Simulation summary

GaSe, Cl replacing Se in a sheet, 1/18 substitution
functional: r²SCAN
remark: doubtful
E_vac − EF: 3.7 eV

LaPdCuSn2 (P21/m)
functional: HSE06
remark: doubtful: it includes the strain energy of another functional's geometry
formation energy per atom: -0.8 eV/atom

BiSn2Pt9 (P4/mmm), neutral Sn-site vacancy, vs. pure elements, 24 atoms/cell
functional: PET-OMat-S (machine-learned potential)
ΔEf: 1.9 eV

ZnAgAu2 (R-3m)
functional: PBEsol
calculated E_gap: 0.0 eV

TaRhCoZn (F-43m), (110) surface, 8.5 Å film
functional: LDA
near-Fermi-level density of states (DOS, window half-width ≈ 0.2 eV): 0.628 states/eV per atom
maximum atom-resolved spin moment: 0.000 Bohr magnetons

Co7Ga (Fm-3m), Ge substituting for Ga, 1 in 4
functional: r²SCAN
a: 7.096 Å
average bond length at the dopant site (12 nearest neighbors): 2.505 Å
ΔV_atom/V_atom: -0.151 %

Sr2Mn3As2O2 (C2/m), P substituting for As, 1 in 8
functional: r²SCAN
near-Fermi-level density of states (DOS, window half-width ≈ 0.4 eV): 0.334 states/eV per atom
spin polarization near the Fermi level: -16.54 %
cell spin magnetic moment: 55.06 Bohr magnetons
maximum atom-resolved spin moment: 4.262 Bohr magnetons

FePdP (P4/nmm)
functional: PBEsol+SOC
near-Fermi-level density of states (DOS, window half-width ≈ 0.4 eV): 0.960 states/eV per atom

Mo6V (R-3m)
functional: r²SCAN
a: 4.421 Å
lattice parameter c: 18.95 Å
mass density: 9.731 g/cc
mean nearest-neighbour (NN) spacing: 2.684 Å
smallest interatomic separation: 2.673 Å

AgMgP(110) surface (F-43m), t_film = 6.4 Å
functional: HSE06
calculated Eg (direct): 0.609 eV

InGa3AlSb5 (Cm)
functional: r²SCAN
direction-averaged hole mass mh (harmonic mean): 0.083 m₀

InB3N4(11-20) surface (P3m1), t_film = 4.1 Å
functional: HSE12s
remark: doubtful: this k-mesh is coarse for a metal
CBM depth below vacuum: 4.2 eV

Ti2HfScSb2(100) surface (I4mm), t_film = 3.9 Å
functional: HSE06
near-Fermi-level density of states (DOS, window half-width ≈ 0.2 eV): 0.769 states/eV per atom

Sn3Au4 (I-43d), Sb replacing Sn, 1/12 substitution
functional: r²SCAN
substitutional energy: 0.3 eV

Fe2RbTe3 (C2221), Rh replacing Fe, 1/8 substitution
functional: PBEsol
near-Fermi-level density of states (DOS, window half-width ≈ 0.4 eV): 0.714 states/eV per atom
spin polarization near the Fermi level: 3.67 %
cell spin magnetic moment: 1.917 Bohr magnetons
maximum atom-resolved spin moment: 2.304 Bohr magnetons

Bi2Ba4O(100) surface (I4mm), t_film = 13.0 Å
functional: r²SCAN
calculated E_gap: 0.0 eV